DFT results

[r2SCAN+rVV10] otherwise clean GaN(10-10) surface, reaction H* + H* → H2(g) (recombinative desorption) at two bonded surface atoms (Ga-H and N-H), in-plane supercell area 1.32 nm²: Bader charge of the reacting Ga atom at the transition state = 1.64 e, Bader charge of the reacting N atom at the transition state = -1.60 e
[ωB97M-V//r2SCAN+rVV10] H2Se adsorbed on hydroxylated α-quartz SiO2(0001) with 9.7 geminal OH groups per nm², non-dissociative adsorption, θ = 0.70 nm⁻² (remark: the same calculation in r2SCAN+rVV10 missed its lab check): binding energy to the surface (negative if bound) = -0.27 eV